DFT results

When an Er<sub>3</sub>Si<sub>5</sub>/Si(111) Schottky contact, with Ge segregation is calculated with r²SCAN, the interface energy per unit area is 0.33 J m-2.
When the LiCl(001) (rock salt structure)–Re(0001) interface is calculated with r2SCAN+rVV10 with HSE06 band edges, the electron injection barrier is 3.85 eV.